Calculated properties

formula	symmetry	case	theory	average distance between the defect Be and its 3 neighbouring P atoms in a supercell of 64 lattice sites sampled at a single k-point [Å]
cubic indium monophosphide	F4̄3m	pair made of a Be dopant on an In site and a vacancy on the P sublattice, Cs-symmetric defect, net charge 0	HSE06 at r²SCAN's lattice	2.172